Simulation summary

crystal	system	functional	remark	result
clean a-HfO$_{2}$	top Hf atom (originally bonded to 5 O) carrying 4 tfac (the surface has 4 H on its O atoms; tfac = trifluoroacetylacetonate), lateral cell area of 1.19 nm²	r²SCAN+rVV10	a state may be metastable; crowded by its periodic images; one patch of a glass that a learned potential made	Bader partial charge on the hafnium atom 2.80 e; Σq_Bader over the ligands -2.98 e; outward movement of the Hf atom 2.56 Å; d$_{min}$(Hf–surface) 2.10 Å; N$_{b}$(Hf–surface), remaining 2
bare NiSi(010), in the setting Pnma, whose b is the shortest axis	N atom (in N2; bonded to N) of reacted N2O (split into N2 (on Ni) and O (on Si)), coverage 0.89 per nm²	r²SCAN+rVV10	the thin slab distorts; the surface is metastable, as it has a lower form; other products may be lower	N–N bond length 1.10 Å; perpendicular height above the outermost heavy atom of the adsorbate-free substrate 3.3 Å